Simulation summary

According to r2SCAN+rVV10 with HSE06 band edges, a film of PrMg(110) on magnesium aluminate (110) (remark: this method failed a lab check: a barrier's change between two metals on one substrate; 4f levels left out) has an Ec − EF at the interface of 2.47 eV and an EF − Ev at the interface of 4.80 eV.
According to r2SCAN with HSE06 band edges, CaAu5 deposited on zinc selenide (001) (remark: this method failed its lab check) has an Ec − EF at the interface of 0.40 eV and an EF − Ev at the interface of 1.89 eV.
According to r2SCAN with hybrid band edges, 4H-SiC covered by Y0.8Ba0.2O1.4 (remark: a learned potential made the glass; this method failed a lab check: barrier for electrons) has a conduction band offset ΔEc (positive if lower in 4H-SiC) of -0.166 eV.
At the r2SCAN+rVV10 with HSE06 band edges level, a film of YCu5(0001) on yttrium phosphate (110) (remark: this method failed a lab check: a barrier's change between two metals on one substrate) shows an Ec − EF at the interface of 2.76 eV and an EF − Ev at the interface of 5.11 eV.
According to r2SCAN+rVV10 with HSE06 band edges, Cmcm VB(010) on P4/nmm SnO(001) (remark: this method failed a lab check: a barrier's change between two metals on one substrate) has an Ec − EF at the interface of 0.20 eV and an EF − Ev at the interface of 0.05 eV.
According to r2SCAN+rVV10 with HSE06 band edges, a film of Ti5Si4(001) on CdZnTe2(100) [zincblende (110)] (remark: this method failed a lab check: a barrier's change between two metals on one substrate) has an Ec − EF at the interface of 0.55 eV and an EF − Ev at the interface of 0.98 eV.
At the r2SCAN level, Se in place of Ge or Si at the interface of NiSi0.5Ge0.5(010) on Si0.5Ge0.5(001) (1.62×10¹⁴ per cm²) (remark: a nearly equal site gives another shift; an idealized interface; this method failed its lab check) shows an electron Schottky barrier height of 0.52 eV and a barrier height for hole injection from the contact of 0.08 eV.
At the r2SCAN+rVV10 with HSE06 band edges level, I4/mcm TiSb2(101) on P-3m1 Ag2BaS2(10-11) (remark: this method failed a lab check: a barrier's change between two metals on one substrate) shows an Ec − EF at the interface of 0.41 eV and an EF − Ev at the interface of 1.58 eV.
At the r2SCAN+rVV10 with HSE06 band edges level, ruthenium aluminide (110)/aluminum nitride (11−20) (wurtzite type) shows an Ec − EF at the interface of 2.96 eV.
At the r2SCAN with HSE06 band edges level, Ti3Pd5 on AlP(110) (remark: this method failed its lab check) shows an Ec − EF at the interface of 0.73 eV and an EF − Ev at the interface of 1.53 eV.
According to r2SCAN with HSE06 band edges, RuZn3 deposited on O-terminated diamond(100) (remark: this method failed its lab check) has an Ec − EF at the interface of 3.44 eV and an EF − Ev at the interface of 1.85 eV.
According to r2SCAN with HSE06 band edges, Nb3Sb on c-BN(001) (remark: this method failed its lab check) has an Ec − EF at the interface of 3.29 eV and an EF − Ev at the interface of 2.49 eV.